Computed values

formula; system; method; shortest bond length O-Al [Å]; longest bond length O-Al [Å]; bond length O-N (to the adsorbate) [Å]
bare α-Al2O3(0001); "surface O atom (bonded to 3 Al, and to N of the adsorbate; 0.2 Å below the adsorbate-free surface's top heavy atom) beside intact adsorbed NH, coverage 0.73 per nm²"; r²SCAN+rVV10; 1.82; 1.95; 1.58